Calculated properties

orthorhombic ordered Cs₀.₇₅Rb₀.₂₅Br (space group Cmmm) by r2SCAN+rVV10 -> mean Bader atomic volume of cesium 40.7 Å^3, mean Bader atomic volume of rubidium 30.9 Å^3, mean Bader atomic volume of bromine 48.8 Å^3
cubic palladium phosphide PdP₂ (space group Pa-3) by r2SCAN meta-GGA -> nearest-neighbour spacing d(P–P) 2.17 Å, distance between the nearest palladium and phosphorus atoms 2.41 Å
monoclinic lithium copper protactinium sulfide LiCuPaS₃ (space group P2₁/m) by r2SCAN meta-GGA -> absolute local spin moment on Pa including SOC 0.72 μB
Sr6Pd2Cu (space group C2/m) by r2SCAN+rVV10 -> electric field gradient (EFG) Vzz at palladium nuclei -0.68 ×10²¹ V/m², asymmetry parameter of the electric field gradient at Pd 0.38, magnitude of CQ(Pd) 10.9 MHz, highest ν_NQR(Pd) 3.17 MHz, electric field gradient (EFG) Vzz at copper nuclei 0.53 ×10²¹ V/m², asymmetry parameter of the electric field gradient at Cu 0.18
monoclinic PdGa₂Br₄Cl₄ (space group C2/m) by r2SCAN+rVV10 -> electron effective mass 4.50 mₑ
YAu8Ga2 (space group C2/m) by r2SCAN meta-GGA -> 4d orbital population per Y atom (occupied states) 2.1, occupied Y 4d band center relative to the Fermi level -3.17 eV, 5d orbital population per Au atom (occupied states) 9.7, occupied Au 5d band center relative to the Fermi level -4.78 eV, 4s orbital population per Ga atom (occupied states) 1.4, occupied Ga 4s band center relative to the Fermi level -6.75 eV
RhIn2Sn (space group Cmcm) by r2SCAN meta-GGA -> absorptive part of the interband relative permittivity at 3 eV 16, absorptive part of the interband relative permittivity at 5 eV 7.4
monoclinic Ca₃EuN₂I₂ (space group Pm) by r2SCAN meta-GGA -> average Ca Bader charge 1.44 e, average Eu Bader charge 1.36 e, average N Bader charge -2.01 e, average I Bader charge -0.83 e